Computed values

When LaYO2Te in P4/nmm (temperature: 300) is calculated with DFT (r2SCAN), the highest principal lattice thermal conductivity (LTC) at 300 K from an r2SCAN phonon BTE calculation is 6.22 W/(m·K), the smallest principal value of the lattice thermal conductivity tensor at 300 K calculated with the r²SCAN functional is 1.81 W/(m·K), the κL,max/κL,min (r2SCAN, 300 K) is 3.4, the directionally averaged lattice thermal conductivity κl at 300 K for a monoisotopic composition (Peierls–Boltzmann equation, r2SCAN) is 4.79 W/(m·K), the mean relative phonon linewidth at 300 K (r2SCAN) is 2.1 % and the fraction of the phonon thermal conductivity carried by interband tunneling at 300 K (r2SCAN BTE) is 3 %.
When Li₂B₂Se₅ in No. 63 (temperature: 300) is calculated with DFT (r2SCAN), the highest principal lattice thermal conductivity (LTC) at 300 K from an r2SCAN phonon BTE calculation is 1.45 W/(m·K), the lattice thermal conductivity along the least conductive direction at 300 K (BTE, r2SCAN) is 1.04 W/(m·K), the κL,max/κL,min at 300 K (r2SCAN, BTE) is 1.40, the directionally averaged lattice thermal conductivity κl at 300 K for a monoisotopic composition (Peierls–Boltzmann equation, r2SCAN) is 1.28 W/(m·K), the mean phonon Γ/ω at 300 K (r2SCAN BTE) is 3.7 % and the fraction of the phonon thermal conductivity carried by interband tunneling at 300 K (r2SCAN BTE) is 10 %.